Relaxed structures from a DFT study of an adlayer of tmeda on Si-terminated CoSi2(111)

They can include metastable forms and reference structures, such as a clean host or a free molecule. Learned potentials proposed many of the starting structures, and made any amorphous part.

A slab (48 Co and 96 Si atoms), relaxed in rev-vdW-DF2 with the first 72 atoms held:
144
Lattice="13.1029 0 0 -6.5515 11.3475 0 0 0 30" pbc="T T F"
Si 4.368 0 6
Si 10.919 0 6
Si 1.092 1.891 6
Si 7.643 1.891 6
Si -2.184 3.783 6
Si 4.368 3.783 6
Si 1.092 5.674 6
Si 7.643 5.674 6
Si -2.184 7.565 6
Si 4.368 7.565 6
Si -5.46 9.456 6
Si 1.092 9.456 6
Co 2.184 0 6.772
Co 8.735 0 6.772
Co -1.092 1.891 6.772
Co 5.46 1.891 6.772
Co 2.184 3.783 6.772
Co 8.735 3.783 6.772
Co -1.092 5.674 6.772
Co 5.459 5.674 6.772
Co -4.368 7.565 6.772
Co 2.184 7.565 6.772
Co -1.092 9.456 6.772
Co 5.459 9.456 6.772
Si 0 0 7.544
Si 6.551 0 7.544
Si 3.276 1.891 7.544
Si 9.827 1.891 7.544
Si 0 3.783 7.544
Si 6.551 3.783 7.544
Si -3.276 5.674 7.544
Si 3.276 5.674 7.544
Si 0 7.565 7.544
Si 6.551 7.565 7.544
Si -3.276 9.456 7.544
Si 3.276 9.456 7.544
Si 2.184 0 9.088
Si 8.735 0 9.088
Si -1.092 1.891 9.088
Si 5.46 1.891 9.088
Si 2.184 3.783 9.088
Si 8.735 3.783 9.088
Si -1.092 5.674 9.088
Si 5.459 5.674 9.088
Si -4.368 7.565 9.088
Si 2.184 7.565 9.088
Si -1.092 9.456 9.088
Si 5.459 9.456 9.088
Co 0 0 9.861
Co 6.551 0 9.861
Co 3.276 1.891 9.861
Co 9.827 1.891 9.861
Co 0 3.783 9.861
Co 6.551 3.783 9.861
Co -3.276 5.674 9.861
Co 3.276 5.674 9.861
Co 0 7.565 9.861
Co 6.551 7.565 9.861
Co -3.276 9.456 9.861
Co 3.276 9.456 9.861
Si 4.368 0 10.633
Si 10.919 0 10.633
Si 1.092 1.891 10.633
Si 7.643 1.891 10.633
Si -2.184 3.783 10.633
Si 4.368 3.783 10.633
Si 1.092 5.674 10.633
Si 7.643 5.674 10.633
Si -2.184 7.565 10.633
Si 4.368 7.565 10.633
Si -5.46 9.456 10.633
Si 1.092 9.456 10.633
Si 3.273 1.887 12.186
Si 9.825 1.887 12.186
Si -0.002 3.778 12.186
Si 6.549 3.779 12.186
Si 3.273 5.67 12.186
Si 9.825 5.67 12.186
Si -0.002 7.561 12.186
Si 6.549 7.561 12.186
Si -3.278 9.452 12.186
Si 3.273 9.452 12.186
Si -0.002 11.344 12.186
Si 6.549 11.343 12.186
Co 1.09 1.887 12.938
Co 7.641 1.888 12.939
Co 4.365 3.779 12.939
Co 10.917 3.779 12.938
Co 1.09 5.67 12.939
Co 7.641 5.67 12.939
Co -2.186 7.561 12.939
Co 4.366 7.561 12.939
Co 1.089 9.452 12.939
Co 7.641 9.452 12.938
Co -2.187 11.343 12.939
Co 4.366 11.344 12.939
Si 5.458 1.888 13.723
Si 12.009 1.888 13.722
Si 2.182 3.779 13.723
Si 8.733 3.779 13.722
Si -1.094 5.67 13.722
Si 5.458 5.67 13.723
Si 2.182 7.562 13.723
Si 8.734 7.562 13.722
Si -1.094 9.453 13.723
Si 5.458 9.453 13.722
Si -4.37 11.344 13.722
Si 2.182 11.344 13.722
Si 4.368 0 15.256
Si 10.919 0 15.255
Si 1.092 1.89 15.256
Si 7.643 1.891 15.256
Si -2.184 3.782 15.256
Si 4.367 3.782 15.256
Si 1.092 5.674 15.256
Si 7.643 5.673 15.256
Si -2.184 7.565 15.255
Si 4.367 7.565 15.256
Si -5.46 9.456 15.255
Si 1.092 9.456 15.256
Co 5.459 1.889 16.024
Co 12.01 1.889 16.024
Co 2.182 3.78 16.023
Co 8.734 3.78 16.024
Co -1.093 5.672 16.023
Co 5.458 5.672 16.024
Co 2.183 7.564 16.025
Co 8.735 7.564 16.023
Co -1.092 9.455 16.024
Co 5.458 9.455 16.023
Co -4.369 11.345 16.023
Co 2.183 11.345 16.023
Si 3.274 1.889 16.711
Si 9.825 1.889 16.711
Si -0.002 3.78 16.71
Si 6.55 3.78 16.711
Si 3.274 5.671 16.711
Si 9.825 5.671 16.71
Si -0.001 7.563 16.711
Si 6.55 7.562 16.71
Si -3.277 9.454 16.711
Si 3.274 9.454 16.709
Si -0.001 11.345 16.709
Si 6.55 11.345 16.71
